DFT results

Within ωB97M-V/SMD//B3LYP-D4 with 12 explicit outer waters, the aqueous equilibrium [Cr(C2H3N3)(H2O)5]³⁺ + C2H3N3 ⇌ [Cr(C2H3N3)2(H2O)4]³⁺ + H2O (ligand, in any protonation state: 1,2,4-triazole) (remark: this method missed its lab check; the method's mean absolute error on like measurements is 2.5 log units) is found to have a log10 of the binding constant at 25 °C of 1.8 and a standard Gibbs energy of reaction at 25 °C of -10.2 kJ/mol.